Simulation summary

[r2SCAN meta-GGA] zinc titanium nitride ZnTiN₂ (space group I-42d): hole effective mass in the ab plane = 1.0 m0, c-axis hole mass mh,c = 1.4 m0
[r2SCAN meta-GGA] LiPaNSe (space group R-3m): hole effective mass in the ab plane = 7.2 m0, c-axis hole mass mh,c = 20 m0
[r2SCAN meta-GGA] sodium chromium tin sulfide NaCrSnS₄ (space group Pm): hole effective mass along the b axis = 0.43 m0, mh at 2° to [100] = 5.3 m0, effective mass of holes at 2° to the ab-plane normal = 32 m0
[r2SCAN+U] NiGeTaO₆ (space group P4₂nm): hole effective mass in the ab plane = 2.0 m0, c-axis hole mass mh,c = 1.9 m0
[r2SCAN+rVV10] potassium bismuth neptunium selenide K₃Bi₃NpSe₈ (space group R-3m): hole effective mass in the ab plane = 1.0 m0
[r2SCAN+rVV10] NbP₂Se₈ (space group P-4n2): hole effective mass in the ab plane = 22 m0, c-axis hole mass mh,c = 1.2 m0
[r2SCAN+rVV10] Ba₄NaGe₃S₁₀Cl (space group P6₃): hole effective mass in the ab plane = 3.8 m0, c-axis hole mass mh,c = 10 m0
[r2SCAN+U] NiPbSi₂O₆ (space group C2/c): effective mass of holes at 23° to the ab-plane normal = 0.78 m0, mh* at 2° from [10−1] = 2.8 m0, hole effective mass along the b axis = 30 m0